First-principles data

Task: estimate the LDA result for RbF in R3m.
Answer: hole mass (harmonic mean over directions) 2.741 m_e

Q: What does rev-vdW-DF2 give for rhombohedral Sb₂Sc₂Se₃Te₃ in #160?
A: The density is 5.688 g/cm³, the mean distance to the nearest neighbour is 2.846 Å, the lattice constant a is 4.055 Å, the lattice constant c is 58.63 Å and the mean distance from the Sc site to its 6 nearest neighbours is 2.799 Å.

Q: What does PBEsol give for Ni2Cu in P-3m1 (+0.75% biaxial strain in the (0001) plane)?
A: The computed band gap is 0.00 eV.

Q: What does PBEsol give for YPt2Ge2 in I4/mmm?
A: The volume is 18.1 Å³ per atom.